Calculated properties

Crystal & Case & Theory & Remark & Imag. freq. (rest of host fixed) [cm⁻¹] & r(Si_attacked–C_leaving) [angstrom] & Distance of the molecule's sulfur atom from the attacked silicon atom [angstrom] & Separation of the migrating hydrogen from the molecule-derived sulfur [angstrom] & d(C_leaving–H_transferred) [angstrom] \\
\hline
hydrogenated amorphous silicon carbonitride (SiCN:H) with 39% H (modelled as Si36N22C28H54) & reaction Si-CH3 + H2S → Si-SH + CH4 of one molecule with one Si-CH3 bond, at one 1.85 Å bond picked as typical, with the attacked Si bonded to 1 H, 2 N and 1 C, and the leaving C to 3 H and 1 Si at angles of 110°, 111° and 111° to the bond, at the transition state & r2SCAN+rVV10 & the glass is a bond-switching model & 339 & 2.23 & 2.95 & 2.02 & 1.21 \\